Computed values

| Compound | System | Theory | Remark | Result |
|---|---|---|---|---|
| heavily doped InAs (F-43m) with 3.7% substitution of As by Te ([Te] = 6.6×10²⁰ cm⁻³) | periodic array of neutral dopants, at the undoped r2SCAN+rVV10 lattice, no spin-orbit coupling | LAK on r²SCAN geometries | the same calculation in HSE06 missed its lab check; the sampled k-points may miss some valleys | EF − E_VBM 1.809 eV; increase in the optical absorption threshold energy 1.341 eV; optical m* for n-type carriers 0.254 m0; bare plasma energy 1.89 eV |
| Ga₂O₃ in the amorphous phase | O atom (bonded to 3 Ga; 2.75 Å from the defect) at an O vacancy (charge 0; the missing O was bonded to 3 Ga; nearest metals Ga at 1.5 Å, Ga at 1.7 Å, Ga at 2.2 Å, Ga at 3.3 Å and Ga at 3.5 Å) | LAK on r²SCAN geometries | such values missed their lab check; a learned potential made the glass | electric quadrupole coupling constant C_Q of the O-17 nucleus 6.25 MHz |